{"formula": "Ti9NbZn2", "sg": "P4/mmm", "xc": "DFT-r2SCAN", "Ti 3d contribution to N(EF) in states per eV per Ti atom": 1.20, "Nb 4d contribution to N(EF) in states per eV per Nb atom": 0.62, "Zn 3d contribution to N(EF) in states per eV per Zn atom": 0.022}
{"formula": "Sc2Ir3Si5", "sg": "Ibam", "xc": "DFT-r2SCAN", "Sc 3d contribution to N(EF) in states per eV per Sc atom": 0.53, "Ir 5d contribution to N(EF) in states per eV per Ir atom": 0.25, "Si 3p contribution to N(EF) in states per eV per Si atom": 0.22}